Calculations on As substituting for Se (site 1 of 7) in Pt4Se7Te in P3m1 (1 in 21) with r²SCAN-L (remark: doubtful: it includes the strain energy of another functional's geometry) yield a substitution energy of 0.3 eV.
With PBEsol, we obtain for As substituting for Si (next to 5 Hf, 3 Pd and 1 Si) in Hf2PdSi2 in C2/m (1 in 12) a substitution energy of 0.6 eV.